Bi1 Mg2 Na2 Sb1 [P4mm] was studied in DFT (r2SCAN), where its hole effective mass (harmonic mean over directions) equals 0.370 m_0.
Ba2AgAuO4 [C2/m] was studied in DFT (PBEsol), where its hole effective mass (harmonic mean over directions) equals 1.304 m_0, its Hill shear modulus equals 26.09 GPa, its Young's modulus (Voigt–Reuss–Hill average) equals 70.66 GPa, its highest zone-center phonon frequency of the computed cell equals 557.8 1/cm, its VRH Poisson's ratio equals 0.354 and its longitudinal acoustic velocity (polycrystalline average) equals 3.888 km s⁻¹.
Hf2 K1 N3 [P-3m1] was studied in DFT-LDA, where its hole effective mass (harmonic mean over directions) equals 0.432 m_0.
Within MS-PBEl, Cs1 F6 Hf1 K1 [P312] (remark: doubtful) is found to have a hole effective mass (harmonic mean over directions) of 5.393 m_0.
Ba1 La2 O4 [Fd-3m] was studied in r2SCAN+D4, where its hole effective mass (harmonic mean over directions) equals 1.342 m_0.
Within DFT (r2SCAN), Al2 Na2 O1 Se3 [C2] is found to have a hole effective mass (harmonic mean over directions) of 1.147 m_0.
ordered In₀.₂Al₀.₈Sb [I-4m2] was studied in DFT (PBEsol), where its hole effective mass (harmonic mean over directions) equals 0.150 m_0, its Hill shear modulus equals 27.10 GPa, its Young's modulus (Voigt–Reuss–Hill average) equals 69.16 GPa, its single-crystal elastic constant C11 equals 93.00 GPa and its single-crystal elastic constant C12 equals 22.91 GPa.
Within DFT (PBEsol), C2 Si1 Zr1 [P3m1] (remark: doubtful) is found to have a hole effective mass (harmonic mean over directions) of 0.354 m_0.
Within DFT (r2SCAN), ordered Mg₀.₄Zn₀.₆Se₀.₈Te₀.₂ [R3m] is found to have a hole effective mass (harmonic mean over directions) of 0.468 m_0.
Ge2 Pb3 S2 Se3 [R3m] was studied in DFT (r2SCAN), where its hole effective mass (harmonic mean over directions) equals 0.190 m_0.
Within r2SCAN+D4+SOC, ordered LiGa₀.₅Al₀.₅Se₂ [I-42m] is found to have a hole effective mass (harmonic mean over directions) of 0.559 m_0.
ordered NaSn₀.₅Ge₀.₅Cl₃ [R3] was studied in mBEEF, where its hole effective mass (harmonic mean over directions) equals 2.939 m_0 and its energy relative to the composition-weighted average of NaGeCl₃ and NaSnCl₃ in their R3c forms equals 2.200 meV/atom.
Within MS1, Al1 O8 Sc1 Ta2 [Cmmm] is found to have a hole effective mass (harmonic mean over directions) of 1.995 m_0.
Within DFT (r2SCAN), NaAuBaTe2 [P2/c] is found to have a hole effective mass (harmonic mean over directions) of 0.598 m_0 and a highest zone-center phonon frequency of the computed cell of 192.8 1/cm.
Within DFT (PBEsol), ordered Sc₀.₄Ga₀.₆N [Imm2] is found to have a hole effective mass (harmonic mean over directions) of 0.750 m_0, a Hill shear modulus of 64.32 GPa, a Young's modulus (Voigt–Reuss–Hill average) of 170.8 GPa, a VRH Poisson's ratio of 0.328 and a longitudinal acoustic velocity (polycrystalline average) of 7.146 km s⁻¹.
Within DFT (PBEsol), Al2 C2 Ca1 [P-3m1] is found to have a hole effective mass (harmonic mean over directions) of 0.467 m_0, a Hill shear modulus of 112.4 GPa, a Young's modulus (Voigt–Reuss–Hill average) of 261.8 GPa, a single-crystal elastic constant C11 of 305.4 GPa and a single-crystal elastic constant C12 of 63.91 GPa.